DFT results

PBE0@PBE run on vacancy-ordered double perovskite Rb2TeCl6 (Fm-3m) finished: theoretical Eg^dir = 4.311 eV
GW (G₀W₀@LDA) run on Al3As2Sb (P3m1), [11-20]–[1-100] shear strain: +1.5% finished: theoretical Eg^dir = 1.101 eV
PBE run on RuFeTe2Se2 (P2/m) (remark: doubtful: the gap is so narrow that the bands may be crossed or inverted) finished: theoretical Eg^dir = 0.488 eV
PBE0@PBE run on α-MgSO4, uniaxially strained by -1.5% along [010] finished: theoretical Eg^dir = 8.822 eV
PBE run on TiSiO4 (P-6m2), uniaxially strained by +0.5% along [11-20] finished: theoretical Eg^dir = 3.838 eV
PBEsol+D3 run on BiSbTe3, 2D sheet, strained +0.8% along both in-plane axes finished: theoretical Eg^dir = 0.985 eV
HSEsol run on Pb2TiSnO6 (Pmm2), at 4 GPa finished: theoretical Eg^dir = 3.550 eV
HSE06@PBE run on KAuS5 (Ibam), [010]–[001] shear strain: +1.2% finished: theoretical Eg^dir = 2.703 eV
revPBE+D3(BJ) run on In3GaSe3S, sheet, +2.4% biaxial strain in its plane finished: theoretical Eg^dir = 1.580 eV
vdW-DF run on CdZn5SeTe5 (P3m1), +2.4% biaxial strain parallel to (11-20), zero out-of-plane strain finished: theoretical Eg^dir = 0.505 eV
HSE06@PBE run on Mg3ZnCd2S3Se3 (Cm), uniaxially strained by +1.5% along [010] finished: theoretical Eg^dir = 2.593 eV
GLLB-SC run on GeSi2O6 (C222), +2% (100) biaxial strain finished: theoretical Eg^dir = 7.744 eV
PBE+D3(BJ)+U run on CdSnO2 (Pmm2) finished: theoretical Eg^dir = 0.338 eV
PBE run on Ga2PAs (Cmm2), -3% [100] uniaxial strain, lateral dimensions fixed finished: theoretical Eg^dir = 1.231 eV [experiment: GaP0.5As0.5 (alloy, F-43m): smallest direct gap 2.04 eV (polycrystal, 1e+17 carriers per cm³, 300 K, electroreflectance)]
HSE06@PBE run on PbZnS2 (P3m1) finished: theoretical Eg^dir = 2.395 eV
PBE0 run on AlB2N2P (P3m1) finished: theoretical Eg^dir = 3.039 eV